Calculated properties

Formula; System; Method; Result
gaseous Fe(CO)4(NMe3); name: tetracarbonyl(trimethylamine)iron; ωB97X-D3(BJ); "shortest Fe-C distance (center to ligand) 1.783 Å; longest Fe-C distance (center to ligand) 1.803 Å; Fe-N distance 2.133 Å; smallest C-Fe-C angle 90 degrees; largest C-Fe-C angle 120 degrees; smallest C-Fe-N angle 90 degrees"
gaseous FeCpEt(CO)2⁺; doublet, cation of: dicarbonyl(cyclopentadienyl)(ethyl)iron; ωB97X-D3(BJ); "shortest Fe-C distance (center to ligand) 1.827 Å; longest Fe-C distance (center to ligand) 2.163 Å; smallest C-Fe-C angle 79 degrees; largest C-Fe-C angle 98 degrees; smallest C-Fe-Cp angle 124 degrees; largest C-Fe-Cp angle 127 degrees"